First-principles data

cubic Cl3 In1 Mg1 (space group Pm-3m), neutral antisite chlorine on the indium sublattice, vs. pure elements, 40 atoms/cell
functional: HSE06 hybrid DFT
remark: doubtful: it includes the strain energy of another functional's geometry
E_form: 4.01 eV

Sb4Se3 (space group R-3m), neutral Se vacancy (6-fold site), 28-atom cell, Sb-rich
functional: r2SCAN+rVV10
remark: doubtful: it includes the strain energy of another functional's geometry
E_form: 1.51 eV

orthorhombic C7 Ge1 Si8 (space group Amm2), neutral antisite germanium on the silicon sublattice (site 1 of 4), vs. pure elements, 32 atoms/cell
functional: PET-OMat-S (machine-learned potential)
E_form: 0.93 eV

monoclinic Cu2 Rh1 Se4 (space group P2/m), neutral selenium vacancy (next to 2 Cu, 1 Rh and 1 Se), vs. pure elements, 28 atoms/cell
functional: HSE06 hybrid DFT
remark: doubtful: it includes the strain energy of another functional's geometry
E_form: 1.94 eV